Simulation summary

ScAlPAs (space group Cc) was studied in DFT-HSE06, where its computed direct band gap equals 2.194 eV and its hole effective mass (harmonic mean over directions) equals 1.448 m_0. MgTiO<sub>3</sub> (space group #63) was studied in TM, where its computed direct band gap equals 2.241 eV. As measured, MgTiO3 (R-3) has a band gap of 3.7 eV (298 K). LaLuCu<sub>2</sub>O<sub>2</sub>Te<sub>2</sub> (space group #99) was studied in DFT-r2SCAN, where its computed direct band gap equals 1.583 eV. Within DFT-HSE06, Ga<sub>2</sub>AlB<sub>2</sub>P<sub>5</sub> (space group #8) is found to have a computed direct band gap of 1.169 eV and a hole effective mass (harmonic mean over directions) of 0.379 m_0.